Computed values

We ran rev-vdW-DF2 on a Sn-on-Te substitution in 1T-HfTe₂ [P3̄m1] (sublattice concentration 1/18) and found that its substitution energy is 2.1 eV.
When a Hg-on-Li substitution in LiSbF₆ [R3̄] (sublattice concentration 1/4) is calculated with hybrid DFT (HSE06) (remark: doubtful: it includes the strain energy of another functional's geometry), the substitution energy is 5.7 eV.
We ran DFT-PBEsol on a Na-on-Ta substitution in anti-CdI2-type Ta₂C (sublattice concentration 1/18) and found that its substitution energy is 4.7 eV.
We ran DFT-PBEsol on Si substituting for Ti in delta′-Ti2N [I41/amd] (1 in 20) and found that its substitution energy is 2.8 eV.
When Mn substituting for Fe in FePt3 [P4/mmm] (1 in 8) is calculated with hybrid DFT (HSE06) (remark: doubtful), the substitution energy is -0.6 eV.
When Se substituting for Te in stannite Cu2CdSiTe4 [I-42m] (1 in 16) is calculated with r2SCAN+SOC (remark: doubtful: it includes the strain energy of another functional's geometry), the substitution energy is -0.4 eV.
When a N-on-O substitution (3-fold site) in glaserite-type K₁.₅Na₀.₅MoO₄ [P3̄m1] (sublattice concentration 1/24) is calculated with DFT (r2SCAN), the substitution energy is 5.2 eV.
We ran MACE-MPA-0 (machine-learned potential) on a C-on-B substitution in V₅BGe₃ [P6₃/mcm] (sublattice concentration 1/4) and found that its substitution energy is 0.3 eV.
When a Cu-on-Ru substitution in RuNi₇ [Fm3̄m] (sublattice concentration 1/4) is calculated with r2SCAN+rVV10, the substitution energy is -0.6 eV.
We ran vdW-DF2 on a Ga-on-Sn substitution (6-fold site) in YV₆Sn₆ [P6/mmm] (sublattice concentration 1/18) (remark: doubtful: it includes the strain energy of another functional's geometry) and found that its substitution energy is -0.4 eV.
When a Br-on-S substitution (site 5 of 5) in ordered SnS₁.₂₅Se₀.₂₅Te₀.₅ [Pm] (sublattice concentration 1/10) is calculated with HSE06+D3(BJ), the substitution energy is -0.1 eV.
When Mg substituting for Ni in NiRhF6 [R-3] (1 in 4) is calculated with DFT-PBEsol, the substitution energy is -5.4 eV.
When a Co-on-Pt substitution (next to 4 Pt and 8 Ti) in Ti₅Pt₃ [Cmmm] (sublattice concentration 1/12) is calculated with DFT-PBEsol, the substitution energy is 1.2 eV.
We ran DFT (r2SCAN) on a Co-on-Cu substitution in Ag₂CuAlSe₄ [I4̄] (sublattice concentration 1/4) and found that its substitution energy is -0.4 eV.
We ran DFT-PBEsol on a Sn-on-Al substitution (site 1 of 3) in Pd₁₃Al₉ [P3̄m1] (sublattice concentration 1/18) (remark: doubtful) and found that its substitution energy is 0.7 eV.
We ran mBEEF on a Bi-on-Hf substitution (site 2 of 2) in Ba₄Hf₃S₁₀ [I4/mmm] (sublattice concentration 1/6) (remark: doubtful: it includes the strain energy of another functional's geometry) and found that its substitution energy is 6.1 eV.
When a Cl-on-I substitution (next to 2 Mg and 1 Sr) in a sheet of SrMg₂I₆ (sublattice concentration 1/18) is calculated with hybrid DFT (HSE06), the substitution energy is -0.9 eV.
We ran PET-OMAD-S (machine-learned potential) on P substituting for S (next to 1 Ti and 2 Zr) in a sheet of Zr3TiS8 (1 in 24) and found that its substitution energy is 2.4 eV.
When a Fe-on-Ru substitution (site 2 of 2) in Ru₂Si [Pnma] (sublattice concentration 1/16) is calculated with DFT (r2SCAN) (remark: doubtful), the substitution energy is 0.4 eV.
When a Bi-on-Zn substitution in Ti₂ZnN [P6₃/mmc] (sublattice concentration 1/8) is calculated with DFT (LDA) (remark: doubtful: it includes the strain energy of another functional's geometry), the substitution energy is -0.7 eV.
We ran DFT-PBEsol on Sc substituting for Ti in TiRu2Ni2Al3 [Cm] (1 in 4) (remark: doubtful: it relaxed to a cell whose proportions differ from the given one's by over 8%) and found that its substitution energy is 0.2 eV.
When a Cu-on-Si substitution in Co₂HfSi₂ [I4/mmm] (sublattice concentration 1/10) is calculated with DFT-PBEsol, the substitution energy is 2.3 eV.
We ran DFT-PBEsol on a Ta-on-Y substitution (14-fold site) in Y₆PtIn₂ [P6̄2m] (sublattice concentration 1/18) and found that its substitution energy is 1.4 eV.
We ran DFT (r2SCAN) on a Cd-on-Hg substitution in AgHg₂InTe₄ [I4̄2m] (sublattice concentration 1/8) and found that its substitution energy is -0.7 eV.